Computed values

compound & space group & case & method & remark & result \\
\hline
Al(OH)$_2$(H$_2$O)-OSi(OH)$_3$ + OH⁻ reaction in water (Al–O bond breaking, Al silicate cluster model) & - & 3 further explicit waters, etchant at 1 mol/L, hydrolysis & ωB97M-V/SMD//B3LYP-D4 & this method missed its lab check; the metal has fewer neighbors than in many solids, so may react far more easily than its film; the metal may hold too few waters; ωB97M-V's barriers on metals are below measured ones; forms with a further bridge, which can be much lower, were left out & activation free energy at 25 °C (largest rise from the reactants or any earlier minimum) 52.4 kJ/mol; base-10 logarithm of the per-bond Eyring rate in s⁻¹ at 25 °C and an etchant concentration of 1 mol L⁻¹ 3.6 \\
interstitial oxygen near the interface between GeO$_2$ and Ge(001) & - & 1.2 Å into the Ge from interface 1, bonded to 2 Ge at charge 0, bonded to 2 Ge at charge -2 & TASK & one site in one model; one charge is only metastable; the defect moves or rebonds away from this site; not converged with the cell's size; the same calculation in HSE06 missed its lab check & trap energy E$_T$ − E$_V$ for the 0/-2 transition, referenced to the Ge valence band 0.86 eV \\
amorphous InGaZnO_x (In/Ga/Zn molar ratio 3/2/1) & - & In atom (bonded to 5 O; 3.33 Å from the defect) at interstitial H (charge -1; as H on metal; nearest metals Ga at 1.7 Å, Ga at 1.9 Å, Ga at 2.8 Å, Ga at 2.9 Å and In at 3.3 Å) & DFT-r2SCAN & not checked against measurements; a learned potential made the glass; usually not the lowest form at this charge; without the cell's charged background, about 0.2 eV higher per unit of positive charge; with the core hole its sign may differ & initial-state chemical shift of the In 1s binding energy from its mean in the defect-free film -0.04 eV; initial-state chemical shift of the In 1s XPS binding energy from the same atom's defect-free value -0.03 eV \\
hydrolysis of the Si–Cl bond in Si(SiH$_3$)$_3$–Cl (a cluster model of halogen-etched silicon) in aqueous solution & - & 2 further explicit waters, in pure water, associative path & ωB97M-V/C-PCM//B3LYP-D4 & this method missed its lab check; no saddle was found, so a constrained structure stands in for it & Gibbs energy of activation Δ‡G for TS1 measured from the isolated reactants (formation of the Si-O bond, 25 °C) 29.0 kJ/mol \\
bare, unpassivated ($\bar{1}$11) surface of the monoclinic polymorph of ZrO$_2$ & - & surface O atom (bonded to 2 Zr, and to C of the adsorbate; 0.1 Å above the adsorbate-free surface's top heavy atom) beside intact adsorbed CoCp(CO)2, coverage 0.75 per nm² & r2SCAN on r2SCAN+rVV10 geometries & less sure, as electrons probably drifted into a level that the hole pulls down & Bader charge on core-ionised O, counting the hole's positive charge -0.78 e \\
α-quartz SiO$_2$ & P3$_2$21, trigonal & defect pair of a Ga substitutional on Si and a P substitutional on Si, charge +1, spin 1/2, about C1 symmetry, nucleus: O with 1 Si at 1.69 Å and 1 Ga at 1.92 Å, with the most spin & DFT-HSE06 & HSE06, which gave the structure, may spread the hole too far & net p-electron spin within the atom's projector augmented-wave sphere 0.656 electrons \\
Ga-Zn-O in the amorphous phase (Ga:Zn at. ratio 1:5) & - & Zn atom (neighbours O at 1.96, 1.98 and 1.99 Å; H at 1.67 Å; nearest metal Zn at 2.96 Å; 1.67 Å from the defect) at interstitial H (charge -1; as H on metal; nearest metals Zn at 1.7 Å, Zn at 1.8 Å, Zn at 2.9 Å, Zn at 3.0 Å and Ga at 3.1 Å) & DFT-r2SCAN & not checked against measurements; a learned potential made the glass; usually not the lowest form at this charge; without the cell's charged background, about 0.2 eV higher per unit of positive charge; with the core hole its sign may differ & initial-state chemical shift of the Zn 1s binding energy from its mean in the defect-free film 0.52 eV; initial-state chemical shift of the Zn 1s XPS binding energy from the same atom's defect-free value 0.11 eV \\
N on O's site near the interface of SiO2 on the polar faces of Al0.25Ga0.75N & - & 2.5 Å into the amorphous SiO2 from interface 2, the N face, (000-1), of Al0.25Ga0.75N against SiO2, at a site bonded to 2 Si, Fermi level at the VBM of Al0.25Ga0.75N, against N2 molecules and O2 molecules & HISS & one site in one model; includes a wider rearrangement of the stack; not checked against measurements & ΔE$_f$, charge state +3 1.65 eV \\
the reaction IrCl(CO)3* → IrCl(CO)2* + CO* on Ir(111) precovered with 7.8 Si per nm² & - & 1.03 nm² cell & optB88-vdW//rev-vdW-DF2 & the same calculation in rev-vdW-DF2 missed its lab check on clean surfaces' barriers; a bond is so stretched that an adsorbate may be little more than its pieces; it may split as it lands; the barrier may be far too high, as the path may not begin at the reactant's lowest pose; only an estimate, as no saddle converged & activation energy from the adsorbed reactant 0.64 eV \\
amorphous InGaZnO4 (cooled at 3 K/ps) & - & In atom (bonded to 6 O at 2.07 to 2.27 Å), defect-free, quenched sample 6 & HSE06 on r2SCAN geometries & such values missed their lab check, which had only other elements; a learned potential made the glass; the sign means little, as η is near 1 & indium-115 quadrupolar coupling C_Q 101 MHz \\
Pd cluster with 5 atoms on Ti(0001) & - & lowest form found, unreacted with the surface & RPBE & the same calculation in r2SCAN+rVV10 missed its lab check; a larger cell may hold a lower, longer shape; the slab's magnetism may be an artefact & binding energy per atom relative to isolated adatoms (positive = bound) 0.05 eV; E_(N−1) + E$_1$ − E$_N$ (adsorbed clusters and isolated adatom) 0.10 eV; binding energy per atom relative to free atoms (positive = bound) 4.29 eV; reaction energy for dissociation into adsorbed fragments of 3 and 2 atoms 0.03 eV \\
single interstitial Ag atom in a-Si$_4$O$_5$N$_2$ & - & charge -1, Fermi level at mid-gap, mean over cells' lowest sites & r2SCAN+rVV10 on r2SCAN geometries & not checked against measurements; a learned potential made the glass & dissolution energy relative to bulk Ag 2.14 eV; dissolution energy with respect to a free Ag atom -1.03 eV \\
Al/Ru-terminated RuAl(110) with adsorbed CHC(O)CHCC & - & - & rev-vdW-DF2 & this method missed its lab check & formation energy referenced to gas-phase CH$_4$, H$_2$O and H$_2$ 6.00 eV \\
adsorbed H$_2$ on Si-terminated TaSi$_2$(10$\bar{1}$2) carrying 5.2 pre-adsorbed Cl per nm² & - & 1.53 nm² cell & RPBE//rev-vdW-DF2 & the same calculation in rev-vdW-DF2 missed its lab check on clean surfaces & adsorption energy E$_{ads}$ (negative = bound) 0.01 eV; adsorption energy penalty vs. the clean surface (positive = weaker binding) 0.00 eV \\
In-Zn-O in the amorphous phase (In:Zn at. ratio 2:1) & - & In atom (bonded to 5 O; 2.98 Å from the defect) at an O vacancy (charge +2; the missing O was bonded to 2 In and 1 Zn; nearest metals In at 2.4 Å, Zn at 2.6 Å, In at 2.8 Å, In at 3.0 Å and In at 3.1 Å) & LAK on r2SCAN geometries & such values missed their lab check, which had only other elements; a learned potential made the glass & indium-115 quadrupolar coupling C_Q 148 MHz \\
intermetallic RhAl & Pm$\bar{3}$m, cubic & Zr impurity, rich limits set by the pure elements or spontaneous vacancies, ignoring other compounds & DFT-r2SCAN & this method missed its lab check & activation energy for Al-vacancy-mediated diffusion at equilibrium under Rh-rich conditions, referenced to the most stable site 2.26 eV; activation energy for Al-vacancy-mediated diffusion at equilibrium under Al-rich conditions, referenced to the most stable site 4.04 eV \\
dissociation of adsorbed Al(N(CH$_3$)$_2$)(CH$_3$) into adsorbed Al(CH$_3$) and adsorbed N(CH$_3$)$_2$ on Al-terminated D023-ZrAl$_3$(110) & - & - & harmonic transition-state theory on optB88-vdW//rev-vdW-DF2 & the same calculation in rev-vdW-DF2 missed its lab check on barriers & log₁₀ of the forward rate constant k$_f$ (s⁻¹) at 200 °C 5.6; log₁₀ of the forward rate constant k$_f$ (s⁻¹) at 300 °C 6.9; log₁₀ of the forward rate constant k$_f$ (s⁻¹) at 400 °C 7.9; log10 of the reverse rate constant in s⁻¹ at 300 °C, per site at unit coverages 6.5 \\
otherwise H-covered Si(110) & - & band of the bend of SiH bonded to three Si (4 modes per cell) beside the reacting site before the step SiH2Cl2(g) → SiH2Cl* + Cl* (at two bonded surface atoms (bare Ge and bare Ge)), 1.3 nm² cell & DFT-PBEsol & not checked against measurements; rough, from few k-points & absolute IR intensity A per cell (E ∥ surface, both directions summed) 1200 km/mol \\
clean In$_{0.5}$Ga$_{0.5}$As(110) & - & O atom (bonded to 2 H, and to Ga of the surface) of intact adsorbed H2O, coverage 0.69 per nm² & r2SCAN ΔSCF on r2SCAN+rVV10 geometries & not checked against measurements; the alloy is an ordered stand-in & O 1s BE shift from O with 2 bonded H neighbors in H$_2$O vapor -1.40 eV; initial-state contribution to the O 1s core-level shift relative to O bonded to 2 H in gas-phase H$_2$O 2.08 eV; final-state component ΔE$_{final}$ of the O 1s shift from O bonded to 2 H in H$_2$O gas -3.48 eV \\
monoclinic HfO2 & P21/c & Ba on Hf's site next to Ti on Hf's site, charge -3, spin 1/2, about C1 symmetry, nucleus: Ti with 6 O at 1.83 to 2.24 Å, part of the defect and with the most spin & DFT-HSE06 & - & local spin population from Voronoi analysis 0.906 electrons; s-orbital spin population in the atom's PAW sphere 0.005 electrons; net p-electron spin within the atom's projector augmented-wave sphere 0.008 electrons; N$_d$↑ − N$_d$↓ in the atom's PAW sphere 0.870 electrons \\
interstitial O near the interface of SiO2 on Si(110) & - & 1.2 Å into the Si from interface 2, bonded to 2 Si at charge 0, bonded to 2 Si at charge -2 & HISS & one site in one model; one charge is only metastable; its rebonding leaves an atom further out short of a bond; the same calculation in HSE06 missed its lab check & trap energy E$_T$ − E$_V$ for the 0/-2 transition, referenced to the Si valence band 2.84 eV \\
HfO2/SiO2 on Si0.75Ge0.25(001) strained to Si & - & O atom (bonded to 2 Si at 1.61 to 1.62 Å with an angle of 142°; 4.8 Å from the defect's centre; 1.1 Å into the amorphous SiO2 from the Si0.75Ge0.25/SiO2 interface at the channel's upper face) at a Si vacancy with added 3 H (charge +1; 2.9 Å into the Si0.75Ge0.25 from the Si0.75Ge0.25/SiO2 interface at the channel's upper face) in a stack & PBEsol ΔSCF on HSE06 geometries & atoms' shifts narrowly missed their lab check; one small model of the interface; the alloy is an ordered stand-in & E$_B$(O 1s, with defect) − E$_B$(O 1s, same atom without defect) 0.02 eV; O 1s binding-energy shift excluding final-state screening, vs. the same atom with no defect 0.08 eV; final-state component of the O 1s CLS vs. the same atom in the defect-free cell -0.06 eV \\
interstitial O near the interface of orthorhombic HfO2(100) on amorphous SiO2 & - & 0.1 Å into the orthorhombic HfO2 from interface 1, bonded to 4 Hf at charge +1, bonded to 3 Hf at charge -2 & DFT-r2SCAN & one site in one model; the defect moves or rebonds away from this site; its depth differs with its charge; the same calculation in HSE06 missed its lab check & effective electron correlation energy, U_eff, of the defect in charge state 0 1.55 eV; effective electron correlation energy, U_eff, of the defect in charge state -1 -1.16 eV \\
amorphous InGaZnO_x (In/Ga/Zn molar ratio 2/1/3) & - & Ga atom (bonded to 4 O at 1.84 to 1.91 Å), defect-free, quenched sample 3 & HSE06 on r2SCAN geometries & such values missed their lab check; a learned potential made the glass & ⁷¹Ga quadrupole coupling constant (C_Q) 14.1 MHz \\
V adatom on a free-standing 1T-HfSe$_2$ monolayer containing a single top-layer Se vacancy & - & - & RPBE on r2SCAN+rVV10 geometries & the same calculation in r2SCAN+rVV10 missed its lab check & binding energy at the most stable site, relative to the free atom (positive = bound) 3.27 eV; energy change from an adatom on the pristine sheet to the most stable site -0.27 eV \\
Hf-doped GaN (P63mc, 6.25% of Ga sites substituted, 2.7×10²¹ cm⁻³) & - & periodic array of neutral dopants, at the undoped r2SCAN lattice, no spin-orbit coupling & DFT-r2SCAN & not checked against measurements & Fermi level relative to the conduction band minimum of the undoped host at the same electron concentration with a jellium background 1.897 eV \\
WC & P-6m2 & interstitial N, N takes a site of C and pushes that atom out, under 1 bar of N2, if no compound forms & PBEsol on rescaled r2SCAN geometries & not checked against measurements & common logarithm of the equilibrium N-to-host atom ratio in solid solution at 100 °C -56.0; common logarithm of the equilibrium N-to-host atom ratio in solid solution at 400 °C -33.2; common logarithm of the equilibrium N-to-host atom ratio in solid solution at 800 °C -22.7 \\
wurtzite CdSe & - & Nb substitutional on Cd & DFT-HSE06 & - & d$_{min}$(Nb–Se), q = +3 2.42 Å; magnitude of the Nb displacement from its lattice site for defect charge +3 0.02 Å; d$_{min}$(Nb–Se), q = +2 2.48 Å; magnitude of the Nb displacement from its lattice site for defect charge +2 0.02 Å \\
the reaction Hf(CH3O)(MeCp)2(NH)* + H* → Hf(MeCp)2(NH)* + CH3OH* on Hf/N-terminated HfN(100) & - & - & harmonic transition-state theory on optB88-vdW//rev-vdW-DF2 & the same calculation in rev-vdW-DF2 missed its lab check on barriers; a much lower path may exist; only an estimate, as no saddle converged & log10 k$_{fwd}$ (s⁻¹ per site, unit coverages) at 200 °C -20.4; log10 k$_{fwd}$ (s⁻¹ per site, unit coverages) at 300 °C -14.5; log10 k$_{fwd}$ (s⁻¹ per site, unit coverages) at 400 °C -10.3 \\
(111) face of bare platinum & - & ordered monolayer of the thiol C7H8S (R-SH → RS* + ½ H2, R = benzyl), 4.28 molecules per nm², 2 per cell & optB88-vdW on rev-vdW-DF2 geometries & this kind of calculation missed its lab check; such changes were mostly too negative; noisy by about 0.05 eV & overlayer-induced change in work function ΔW -2.16 eV \\
amorphous In-Ga-Zn oxide (In:Ga:Zn = 10:1:1) & - & O atom (neighbours In at 2.07 Å (which has 5 O), In at 2.12 Å (5 O), In at 2.18 Å (6 O), In at 2.22 Å (6 O)), defect-free, quenched sample 6, 1 eV broadening, energy scale calibrated to ZnO's measured peak & r2SCAN with half a core hole & such values missed their lab check; a learned potential made the glass & oxygen K-edge photoabsorption onset (defined by σ reaching 0.25 Mb) 531.84 eV; O K-edge XAS intensity-weighted average energy (IWAE, 528–548 eV) 538.64 eV; E$_{peak}$ (O K-edge XAS, peak 1 of 4) 533.5 eV; energy of the 2nd of 4 peaks in the O K-edge XANES 536.3 eV; E$_{peak}$ (O K-edge absorption, peak 3 of 4) 539.0 eV; O K-edge XAS peak position (4th of 4 peaks) 541.7 eV \\
OsAl & Pm-3m & In migration by the vacancy mechanism, on Al's site, paired with a vacancy of Al & DFT-r2SCAN & in the lowest pair an atom of Os has filled the Al vacancy and left its own site empty & Bader charge on In in the most stable configuration 0.59 e; m_In, lowest-energy state 0 μB; defect-induced volume change upon relaxation, lowest-energy state 5.2 Å³; d$_{min}$(In-Os) in the lowest-energy configuration 2.64 Å; d$_{min}$(In-Al) in the lowest-energy configuration 2.90 Å \\